First-principles data

Within HSE06 ΔSCF on r2SCAN geometries, a Tc$_\text{Zr}$ center in baddeleyite (O$_2$Zr) (charge +3, atom: Zr with 7 O at 2.04 to 2.34 Å, 4.0 Å from the defect) (remark: such values missed their lab check, which had only other elements) is found to have a Zr 3d binding energy shift with respect to the pristine bulk of 0.72 eV.
Within PBEsol ΔSCF on r2SCAN geometries, the Zr$_\text{Hf}$–F$_\text{i}$ complex in monoclinic HfO$_2$ (charge -1, atom: Zr with 7 O at 2.07 to 2.36 Å and 1 F at 2.43 Å, part of the defect) (remark: such values missed their lab check, which had only other elements) is found to have a Zr 3d XPS chemical shift vs. Zr on the Hf site (q = 0) of 0.05 eV.
A Zr atom (bonded to 1 N at 1.95 Å and 6 O at 2.12 to 2.37 Å; bonded to the added N; 1.5 Å into the orthorhombic Hf0.5Zr0.5O2 from the interface) at an O vacancy with added N (charge -1; 0.8 Å into the orthorhombic Hf0.5Zr0.5O2 from the interface) in a stack of orthorhombic Hf0.5Zr0.5O2(100) on amorphous SiO2 was studied in HSE06 ΔSCF (remark: atoms' shifts narrowly missed their lab check; one small model of the interface; the alloy is an ordered stand-in), where its chemical shift of the Zr 3d line relative to its mean in defect-free orthorhombic Hf$_{0.5}$Zr$_{0.5}$O$_2$ equals -1.43 eV.
A Zr atom (bonded to 7 O at 2.12 to 2.36 Å; 1.9 Å from the defect's centre; 2.6 Å into the amorphous ZrO2 from the interface) at an O vacancy (charge 0; 4.2 Å into the amorphous ZrO2 from the interface) in a stack of amorphous ZrO2 on amorphous Al2O3 was studied in HSE06 ΔSCF (remark: atoms' shifts narrowly missed their lab check; one small model of the interface; includes a wider rearrangement of the stack), where its ΔBE(Zr 3d) vs. the interior mean of defect-free amorphous ZrO$_2$ equals -1.30 eV.
The Zr$_\text{Al}$–N$_\text{i}$ complex in 2H-AlN (charge 0, atom: Zr with 6 N at 2.05 to 2.83 Å, part of the defect) was studied in PBEsol ΔSCF on r2SCAN geometries (remark: such values missed their lab check, which had only other elements), where its Zr 3d XPS chemical shift vs. Zr on the Al site (q = +1) equals -1.12 eV.